Computed values

formula  system  theory  A_iso(⁹Be) [MHz]  dipolar hyperfine coupling constant T of ⁹Be (A∥ = a_iso + 2T) [MHz]  beryllium-9 nuclear quadrupole coupling constant (NQCC) [MHz]  Voronoi atomic spin population ρ [electrons]
aluminium nitride  Be dopant on an Al site adjacent to a Zn dopant on an Al site, charge -1, spin 1/2, about Cs symmetry, nucleus: Be with 4 N at 1.80 to 1.84 Å, part of the defect, 1.81 Å from the atom with the most spin  DD-PBE0 on HSE06 geometries  4.00  -0.86  0.31  -0.006